First-principles data

Formula; Symmetry; Case; Theory; Remark; Result
V2Te2O9; Fdd2; lead-for-tellurium substitution; r2SCAN, against HSE06's band edges; -; "defect acceptor level above the valence band edge 1.43 eV; depth of the defect's deepest level from the nearer band edge 1.43 eV"
3R-MoSe2; -; tantalum-for-molybdenum substitution; a hydrogen-like model (on r2SCAN+rVV10's band mass); a hydrogen-like estimate; "defect acceptor level above the valence band edge 0.08 eV; depth of the defect's deepest level from the nearer band edge 0.08 eV"
Sc2GeSe4; Fd-3m; calcium-for-scandium substitution; a hydrogen-like model (on r2SCAN+rVV10's band mass); a hydrogen-like estimate; "defect acceptor level above the valence band edge 0.01 eV; depth of the defect's deepest level from the nearer band edge 0.01 eV"
15R-ZnS; R3m; phosphorus-for-sulfur substitution; r2SCAN, against HSE06's band edges; -; "defect acceptor level above the valence band edge 1.07 eV; depth of the defect's deepest level from the nearer band edge 1.07 eV"
ZnGeO3; Pnma; sodium-for-zinc substitution; r2SCAN, against HSE06's band edges; -; "defect acceptor level above the valence band edge 0.73 eV; depth of the defect's deepest level from the nearer band edge 0.73 eV"
SrSiO3; Pm-3m; Na on Sr's site; r2SCAN, against HSE06's band edges; -; "defect acceptor level above the valence band edge 0.54 eV; depth of the defect's deepest level from the nearer band edge 0.54 eV"
ordered GeSe0.25S0.75; P-1; lithium-for-germanium substitution; a hydrogen-like model (on r2SCAN+rVV10's band mass); a hydrogen-like estimate; "defect acceptor level above the valence band edge 0.04 eV; depth of the defect's deepest level from the nearer band edge 0.04 eV"
tausonite (SrTiO3); -; oxygen self-interstitial; r2SCAN, against HSE06's band edges; -; "defect acceptor level above the valence band edge 2.13 eV; depth of the defect's deepest level from the nearer band edge 1.21 eV"
YAl3N4; Cm; Ni on Al's site; r2SCAN, against HSE06's band edges; -; "defect acceptor level above the valence band edge 1.67 eV; depth of the defect's deepest level from the nearer band edge 1.67 eV"
Cd4BeTe5; I-4; Sb on Te's site; r2SCAN+rVV10, against HSE06's band edges; -; "defect acceptor level above the valence band edge 0.56 eV; depth of the defect's deepest level from the nearer band edge 0.56 eV"
Ca7V3N9; P2_1/m; hafnium-for-vanadium substitution; r2SCAN, against HSE06's band edges; -; "defect acceptor level above the valence band edge 0.28 eV; depth of the defect's deepest level from the nearer band edge 0.28 eV; defect-related photoluminescence (PL) peak energy 0.59 eV; classical barrier for nonradiative carrier capture 0.24 eV"
ordered Mg0.8Cd0.2Se; P3m1; phosphorus-for-selenium substitution; r2SCAN+rVV10, against HSE06's band edges; -; "defect acceptor level above the valence band edge 1.03 eV; depth of the defect's deepest level from the nearer band edge 1.03 eV"
ordered AlSb0.5As0.5; I-42d; zinc-for-aluminum substitution; a hydrogen-like model (on r2SCAN+rVV10's band mass); a hydrogen-like estimate; "defect acceptor level above the valence band edge 0.04 eV; depth of the defect's deepest level from the nearer band edge 0.04 eV"
wurtz-stannite Ag2CdSiS4; -; oxygen at an interstitial site; r2SCAN, against HSE06's band edges; -; "defect acceptor level above the valence band edge 1.80 eV; depth of the defect's deepest level from the nearer band edge 0.40 eV"
Pb2ZrTiO6; I4mm; K on Pb's site; a hydrogen-like model (on r2SCAN's band mass); a hydrogen-like estimate; "defect acceptor level above the valence band edge 0.00 eV; depth of the defect's deepest level from the nearer band edge 0.00 eV"
Zn3BeS4; R3m; silver-for-zinc substitution; r2SCAN, against HSE06's band edges; -; "defect acceptor level above the valence band edge 1.03 eV; depth of the defect's deepest level from the nearer band edge 1.03 eV"